Simulation summary

According to PBEsol, the (001) surface of Zr2N (space group I41/amd) (9.5 Å film) has an electronic DOS in a window of about ±0.2 eV centered on the Fermi energy of 0.494 states/eV per atom. At the LDA level, the (010) surface of Rb2AgCl7 (space group C2/m) (10.3 Å film) (remark: doubtful: it includes the strain energy of another functional's geometry) shows a surface energy of 0.2 J m⁻².